r²SCAN predicts that Al3As6BGa2 (space group Cm) has a volume per atom of 21.2 A^3/atom.